DFT results

r2SCAN+rVV10 run on amorphous SiO2 with 4.1 OH/nm², bis(ethylcyclopentadienyl)ruthenium adsorbed on a full inhibitor layer of 1,3-dimethylimidazol-2-ylidene (bound by IMe + H* → C5H9N2*; 0.7 per nm²), 1.45 nm² supercell (remark: not checked against measurements; one patch of a glass that a learned potential made; the slab has a lower form) finished: energy change on adsorption of the intact molecule (negative if bound) = -1.01 eV
PBEsol ΔSCF on HSE06 geometries run on SiO2 on Si(001) (model 2), O atom (bonded to 2 Si at 1.66 to 1.69 Å with an angle of 137°; 1.7 Å from the defect's centre; 1.3 Å into the Si from the interface) at a Si dangling bond (backed by two O and one Si) (charge +1; at the interface) in a stack (remark: atoms' shifts narrowly missed their lab check; one small model of the interface; the defect has rebonded away from its first site) finished: XPS binding-energy shift of O 1s from the same atom's defect-free value = 0.51 eV, initial-state part of the defect-induced O 1s BE shift (same atom, with vs. without the defect) = 0.35 eV, core-hole screening contribution to the O 1s shift with respect to the same atom in the absence of the defect = 0.16 eV